Calculations on the reaction N2H4* → NH2NH* + H* on Rh(211) precovered with 2.8 CH2CHCH2 per nm² (1.07 nm² cell) with harmonic transition-state theory on RPBE//rev-vdW-DF2 (remark: any barrier to entering the layer is left out) yield a log₁₀ of the reaction probability per gas-surface collision at 300 °C, without blocking by the layer of -8.8.